Calculated properties

When InAl₂GaO₆ (indium aluminum gallium oxide) in R3, no. 146 is calculated with DFT-LDA (remark: doubtful), the hole eff. mass (directional harmonic avg.) is 1.716 mₑ.

We ran DFT-LDA on BN (boron nitride) in Fmm2, no. 42 and found that its hole eff. mass (directional harmonic avg.) is 0.910 mₑ.